| Formula | Symmetry | Method | E_vac − E_F [eV] |
|---|---|---|---|
| (001)-oriented monoclinic Rh₃ThAs₂ surface | C2/m, No. 12 | r²SCAN | 3.1 |
| (201)-oriented orthorhombic GaPd₂Y surface | Pnma, No. 62 | r²SCAN | 3.8 |